Simulation summary

Crystal & Space group & Case & Theory & Result \\
\hline
Ca2MgPt4Ge3 & P-4m2, No. 115 & - & HISS & density of states within about 0.2 eV of the Fermi level 0.438 states/eV per atom \\
Mg2Sc2Pt3 & R-3m, No. 166 & -1.5% (0001) biaxial strain & SCAN+rVV10 & volume 17.8 Å³ per atom \\
Li2Ba7Cd2P12O40 & P-1, No. 2 & - & vdW-DF-cx & formation energy -2.65 eV per atom \\
Nb2MoAl12 & Cm & - & DFT (LDA) & density of states within about 0.4 eV of the Fermi level 0.458 states/eV per atom \\
WGe2 & I4/mmm & - & DFT-HSE06 & density of states within about 0.2 eV of the Fermi level 0.112 states/eV per atom \\
Ba2CaTaO6 & C2/m, No. 12 & +1% (001) biaxial strain & BLYP & density of states within about 0.2 eV of the Fermi level 0.932 states/eV per atom \\
MgZr4N5 & Immm & +3% biaxial strain in the (001) plane, other dimensions held & PET-OMAD-S (machine-learned potential) & energy relative to the unstrained cell 33.54 meV/atom; mean in-plane stress, positive in tension 14.61 GPa \\
Sr2Pb4O4BrCl3 & P1, No. 1 & -3% (001) biaxial strain & evGW0@r²SCAN & calculated band gap 3.30 eV \\